First-principles data

lithium tungstate (Li2WO4) (space group Fd-3m, #227), biaxial ε∥ = -1.2%, (001) plane by SevenNet-l3i5 (machine-learned potential) -> energy relative to the unstrained cell 0.995 meV/atom, mean in-plane stress, positive in tension -1.190 GPa
HfTi3O8 (space group C2/m, #12), +2.4% shear, axes [001] and [010] by CHGNet 0.3.0+D3(BJ) (machine-learned potential) -> energy relative to the unstrained cell 1.760 meV/atom, shear stress 2.129 GPa
HgZnSSe (space group R3m, #160), -3.6% strain along the [0001] axis, no transverse cell relaxation by PET-OMAD-S (machine-learned potential) -> energy relative to the unstrained cell 11.14 meV/atom, uniaxial stress, positive in tension -4.255 GPa
GaAl3O6 (space group R3, #146), +6.75% shear, axes [1-100] and [11-20] by PBE+D3 (remark: doubtful: it includes the strain energy of another functional's geometry) -> energy relative to the unstrained cell 17.36 meV/atom
SnSi4Ge5 (space group R3m, #160), biaxial ε∥ = -0.75%, (0001) plane by MACE-MPA-0 (machine-learned potential) -> energy relative to the unstrained cell 1.116 meV/atom, mean in-plane stress, positive in tension -1.041 GPa
Mg2CdZn3O6 (space group P3m1, #156), biaxial ε∥ = -1%, (11-20) plane by MACE-MPA-0 (machine-learned potential) -> energy relative to the unstrained cell 1.866 meV/atom, mean in-plane stress, positive in tension -2.869 GPa
spinel zinc gallate (space group Fd-3m, #227), +3.6% strain along the [111] axis, no transverse cell relaxation by GFN1-xTB (tight binding) -> energy relative to the unstrained cell 6.757 meV/atom, uniaxial stress, positive in tension 4.881 GPa
Y2TaNbO8 (space group C2), -1.2% biaxial strain in the (010) plane by SevenNet-l3i5 (machine-learned potential) -> energy relative to the unstrained cell 3.684 meV/atom, mean in-plane stress, positive in tension -3.881 GPa
cesium chloride (CsCl) (space group Pm-3m, #221), biaxial ε∥ = -3%, (110) plane by PBE -> energy relative to the unstrained cell 6.841 meV/atom, mean in-plane stress, positive in tension -0.990 GPa
HfNbTi2O8 (space group Cm, #8), biaxial ε∥ = +0.75%, (001) plane by PBEsol -> energy relative to the unstrained cell 1.318 meV/atom, mean in-plane stress, positive in tension 2.507 GPa
Ga3AlN4 (space group Pm), -1.5% biaxial strain in the (001) plane by PBEsol -> energy relative to the unstrained cell 6.334 meV/atom, mean in-plane stress, positive in tension -6.030 GPa
CdSnO3 (space group R32), +3% biaxial strain in the (11-20) plane by PBE (remark: doubtful) -> energy relative to the unstrained cell 12.29 meV/atom
KLiTe (space group P4/nmm), +3% biaxial strain in the (001) plane by rev-vdW-DF2 -> energy relative to the unstrained cell 5.926 meV/atom, mean in-plane stress, positive in tension 1.055 GPa
BaPbZr2O6 (space group Pmm2, #25), -1.6% uniaxial deformation along [001] by PBE -> energy relative to the unstrained cell 2.055 meV/atom, uniaxial stress, positive in tension -2.878 GPa
Hf2GeSiO8 (space group I-4, #82), under biaxial strain of +2.4% in the (110) plane, other dimensions fixed by MACE-MPA-0 (machine-learned potential) -> energy relative to the unstrained cell 16.90 meV/atom, mean in-plane stress, positive in tension 10.30 GPa
Y3LuO6 (space group R3, #146), biaxial ε∥ = +1.2%, (0001) plane by PBE -> energy relative to the unstrained cell 3.683 meV/atom, mean in-plane stress, positive in tension 3.527 GPa
ScIn3N4 (space group P3m1), -1.6% biaxial strain in the (0001) plane by PET-MAD-S 1.6 (machine-learned potential) -> energy relative to the unstrained cell 6.004 meV/atom, mean in-plane stress, positive in tension -3.979 GPa
Mg2AsCl (space group R3m, #160), +1.5% uniaxial deformation along [0001] by PET-OMAD-S+D3(BJ) (machine-learned potential) (remark: doubtful: it relaxed to a cell whose proportions differ from the given one's by over 8%) -> energy relative to the unstrained cell 0.445 meV/atom, uniaxial stress, positive in tension 0.345 GPa
wurtzite zinc oxide, +5.4% shear, axes [1-100] and [0001] by PBE -> energy relative to the unstrained cell 4.157 meV/atom, shear stress 1.983 GPa
AlGaN2 (space group P3m1), -1% biaxial strain in the (11-20) plane by r2SCAN+rVV10 -> energy relative to the unstrained cell 2.865 meV/atom, mean in-plane stress, positive in tension -4.246 GPa
MgZn5Se6 (space group P3m1, #156), biaxial ε∥ = -0.8%, (10-10) plane by CHGNet 0.3.0 (machine-learned potential) -> energy relative to the unstrained cell 0.591 meV/atom, mean in-plane stress, positive in tension -0.485 GPa
In4SbAs3 (space group P3m1, #156), biaxial ε∥ = -1.6%, (0001) plane by GFN1-xTB (tight binding) -> energy relative to the unstrained cell 3.714 meV/atom, mean in-plane stress, positive in tension -1.270 GPa
Zn2SSe (space group P-4m2, #115), biaxial ε∥ = +2%, (001) plane by LAK -> energy relative to the unstrained cell 4.051 meV/atom, mean in-plane stress, positive in tension 1.296 GPa
Cd4Zn2SSe5 (space group P3m1, #156), biaxial ε∥ = -1%, (0001) plane by MACE-MPA-0 (machine-learned potential) -> energy relative to the unstrained cell 1.452 meV/atom, mean in-plane stress, positive in tension -0.864 GPa